Simulation summary

Sc_Al–O_N pair at the 180° (101̄0) domain wall in wurtzite AlN, zigzag-type inversion domain wall (IDB*), charge +1, defect occupying (0.333, 0.667, 0) and (0.333, 0.667, -0.5) of the non-polar reference cell, one per 93 Å² of wall by r2SCAN+rVV10 (remark: not checked against measurements; uncorrected for its images' field, which can attract the wall) → defect–domain-wall binding energy (positive = attractive) 0.047 eV, unsigned energy difference of the defect between the two domains 0.293 eV
zinc on the lithium sublattice at the 180-degree (112̄0) domain wall in R3c-phase LiNbO₃, Y-type domain wall, defect charge +1, position (0.25, 0.25, 0.25) referred to the paraelectric parent's rhombohedral cell, one defect per 82 Å² in the wall plane by PBEsol on r2SCAN+rVV10 geometries (remark: not checked against measurements; uncorrected for its images' field, which can attract the wall) → defect–domain-wall binding energy (positive = attractive) 0.008 eV, unsigned energy difference of the defect between the two domains 0.003 eV
Mg_Ga–O_N pair at the 180° (101̄0) domain wall in wurtzite GaN, zigzag-type inversion domain wall (IDB*), charge 0, defect occupying (0.333, 0.667, 0) and (0.333, 0.667, -0.5) of the non-polar reference cell, one per 99 Å² of wall by HSE06 on r2SCAN+rVV10 geometries (remark: not checked against measurements) → defect–domain-wall binding energy (positive = attractive) -0.033 eV, unsigned energy difference of the defect between the two domains 0.472 eV
N substituting for O at the 180° domain wall on (100) in ferroelectric orthorhombic (Pca2_1) HfO₂, same tetragonal distortion in both domains, no polar-layer offset, q = -1, defect at nonpolar parent coordinates (0.25, 0.25, 0.25), 4-coordinate O site, 51 Å² of DW per defect by PBEsol on r2SCAN+rVV10 geometries (remark: not checked against measurements; the fixed cell favours places midway through a step; uncorrected for its images' field, which can attract the wall) → defect–domain-wall binding energy (positive = attractive) 0.089 eV
calcium impurity occupying the lead site at a head-to-tail 90° domain wall parallel to (101) in the tetragonal phase of PbTiO₃, q = 0, defect at (x, y, z) = (0, 0, 0) in the nonpolar parent cell, 1 defect/89 Å² of DW by HSE06 on r2SCAN+rVV10 geometries (remark: not checked against measurements) → defect–domain-wall binding energy (positive = attractive) 0.007 eV, unsigned energy difference of the defect between the two domains 0.005 eV
Y in place of Hf at the 180° domain wall on (010) in polar orthorhombic (Pca21) Hf0.5Zr0.5O2, with the tetragonal pattern kept and the polar layers in register, cations ordered in planes that alternate along c, charge -1, defect at (0, 0, 0) of the non-polar parent's cell, one defect per 53 Å² of wall by LDA on r2SCAN+rVV10 geometries (remark: not checked against measurements; the wall is held partway through a step, so it depends on the defects' spacing; uncorrected for its images' field, which can attract the wall) → defect–domain-wall binding energy (positive = attractive) 0.255 eV
Ca in place of Al at the 180° domain wall on (11-20) in wurtzite AlN, the armchair inversion boundary, charge -1, one defect per 107 Å² of wall by LDA on r2SCAN+rVV10 geometries (remark: not checked against measurements; uncorrected for its images' field, which can attract the wall) → defect–domain-wall binding energy (positive = attractive) 0.054 eV, unsigned energy difference of the defect between the two domains 0.000 eV
wurtzite AlN with an aluminum vacancy at a 180° domain wall on the (101̄0) plane, zigzag inversion domain wall IDB*, defect charge -3, one defect in every 185 Å² of wall plane by r2SCAN+rVV10 (remark: not checked against measurements; uncorrected for its images' field, which can attract the wall) → defect–domain-wall binding energy (positive = attractive) 0.714 eV, unsigned energy difference of the defect between the two domains 0.000 eV
Ce substituting for Hf at the 180° domain wall on (010) in ferroelectric orthorhombic (Pca2_1) HfO₂, locally Pbca wall with tetragonal-mode reversal but no polar-layer shift, one q = 0 defect per 53 Å² of wall, located at (0, 0, 0) in the non-polar parent cell by HSE06 on r2SCAN+rVV10 geometries (remark: not checked against measurements) → defect–domain-wall binding energy (positive = attractive) 0.012 eV, unsigned energy difference of the defect between the two domains 0.001 eV
potassium impurity occupying the lead site at a head-to-tail 90° domain wall parallel to (101) in the tetragonal phase of PbTiO₃, q = -1, defect at (x, y, z) = (0, 0, 0) in the nonpolar parent cell, 1 defect/89 Å² of DW by PBEsol on r2SCAN+rVV10 geometries (remark: not checked against measurements; the periodic cell distorts the wall's potential step; uncorrected for its images' field, which can attract the wall) → defect–domain-wall binding energy (positive = attractive) 0.068 eV, unsigned energy difference of the defect between the two domains 0.002 eV
O vacancy at the 180° domain wall on (110) in polar orthorhombic (Pca2₁) Hf₀.₅Zr₀.₅O₂, with the tetragonal pattern reversed and the polar layers in register, cations ordered in planes that alternate along c, charge 0, defect at (0.25, 0.25, 0.25) of the non-polar parent's cell, 4-fold O site, one defect per 74 Å² of wall by r2SCAN+rVV10 (remark: not checked against measurements) → defect–domain-wall binding energy (positive = attractive) 0.039 eV, unsigned energy difference of the defect between the two domains 0.030 eV
Al in place of Zn at the 180° domain wall on (11-20) in wurtzite ZnO, the armchair inversion boundary, charge +1, one defect per 116 Å² of wall by HSE06 on r2SCAN+rVV10 geometries (remark: not checked against measurements; uncorrected for its images' field, which can attract the wall) → defect–domain-wall binding energy (positive = attractive) 0.049 eV, unsigned energy difference of the defect between the two domains 0.001 eV